inward diffusion of H at the Ru/Si-terminated CsCl-type RuSi(110) surface, H areal density 1.4 nm⁻², from the energetically preferred site in the top 2.15 Å to that 2.15–4.3 Å below the surface by BEEF-vdW on rescaled rev-vdW-DF2 geometries (remark: not checked against measurements) → overall barrier (without zero-point energy) 0.69 eV
O out-diffusion at Si-terminated TaSi$_2$(10-12), O adlayer at 4.9 at./nm² (5 at./cell), only the most weakly held atom starting below the surface, from its energetically preferred site within a depth of 2.15 Å to its preferred surface site by RPBE on rescaled rev-vdW-DF2 geometries (remark: not checked against measurements; the saddle leads to a state with a displaced host atom) → overall barrier (without zero-point energy) 0.55 eV